Simulation summary

Task: estimate the hybrid DFT (HSE06) result for an As vacancy near the interface of pseudomorphic Al$_{0.25}$Ga$_{0.75}$As on GaAs(001) (GaAs side of interface 1, depth 9.2 Å, 4 Ga first neighbours) (remark: one site in one model; a metastable level; this method missed its lab check).
Answer: +1/0 trap level above the Al$_{0.25}$Ga$_{0.75}$As valence band edge 0.89 eV, trap depth below the Al$_{0.25}$Ga$_{0.75}$As conduction band edge, +1/0 transition 0.68 eV, 0/-1 trap level above the GaAs valence band edge 0.60 eV, trap depth below the GaAs conduction band edge, 0/-1 transition 0.65 eV, 0/-1 trap level above the Al$_{0.25}$Ga$_{0.75}$As valence band edge 0.74 eV and trap depth below the Al$_{0.25}$Ga$_{0.75}$As conduction band edge, 0/-1 transition 0.83 eV